Calculated properties

r2SCAN run on Cl interstitial defect in amorphous Ga2O3 (remark: a learned potential made the glass; not checked against measurements; a lower hop is often missed; one hop doesn't show how mobile it is) finished: standard deviation over sites of the lowest single-hop barrier for Cl migration, charge -1 = 0.57 eV